SOGGA predicts that SnO2 in I4/m (constrained to the PbO2 lattice) has a calculated lowest direct bandgap of 1.105 eV. As measured, unstrained SnO2 (rutile, P42/mnm) has a band gap of 3.5 eV.
DD-r2SCANH gives KInO2 in P-3m1 a calculated energy gap of 4.91 eV.
mBEEF gives PbSi2CGe2 in P3m1 a D(E) averaged from about 0.2 eV below to about 0.2 eV above E_F of 0.039 states/eV per atom.
DFT-PBEsol predicts that Mg2ZrS4 in C2/m has a ΔE_f of -1.43 eV/atom.
hybrid DFT (HSE06) predicts that Sn2C in I-4m2 has a D(E) averaged from about 0.2 eV below to about 0.2 eV above E_F of 0.262 states/eV per atom.
DFT (r2SCAN) predicts that Cd2Be4SOTe4 in C2 has a volume per atom of 22.1 Å3/atom.
HSEsol predicts that HfPtSe3Te in P3m1 (biaxially strained by -0.75% in the (0001) plane) has a calculated energy gap of 0.34 eV.
PET-MAD-S 1.6 (machine-learned potential) gives ordered CuGaS0.5Te1.5 in C2 a ΔE_f of -0.43 eV/atom.